Simulation summary

Q: What does DFT-r2SCAN give for interfacial Ag in the Cu(111)/Al2O3(0001) coincidence interface (alpha polymorph of Al2O3, Al-terminated) (on the highest-compression Cu site, 1 solute per 0.72 nm², 13:4 surface-cell ratio, 13.9° in-plane rotation, Al2O3 under -4.2% and -4.2% strain) (remark: not checked against measurements; an idealized interface, with no sites tried inside the Al2O3; the cell's two interfaces act on each other across the thin layer)?
A: The segregation energy from a substitutional site in bulk Cu (negative if bound) is 0.29 eV.

Q: What does DFT-PBEsol give for Se impurity at the Σ5 (210)[001] symmetric tilt grain boundary in face-centered cubic Cu (1 solute atom per 0.86 nm²) (remark: the same calculation in r2SCAN missed its lab check)?
A: The segregation energy from a substitutional site in bulk Cu (negative if bound) (most stable site) is -0.85 eV.

Task: estimate the DFT-r2SCAN result for Mg at the coincidence interface of Cu(111) with bcc Ta(110) (substituting for Cu 3.1 Å from the interface plane, one solute atom per 0.78 nm², matched at 14:10 surface cells, rotated by 10.2°, Ta strained by 3.1% and -2.7%) (remark: not checked against measurements; an idealized interface, with no sites tried inside the Ta).
Answer: segregation energy from a substitutional site in bulk Cu (negative if bound) -0.16 eV

Q: What does DFT-r2SCAN give for S segregant at the O-terminated Cu(111)/SiO2(0001) coincidence interface (SiO2 as α-quartz) (solute occupying the most open Cu site, one per 0.66 nm², surface cells matched 4:1, rotated by 0°, SiO2 strained 2.8% and 2.8%) (remark: not checked against measurements; an idealized interface, with no sites tried inside the SiO2)?
A: The segregation energy from a substitutional site in bulk Cu (negative if bound) is 0.16 eV.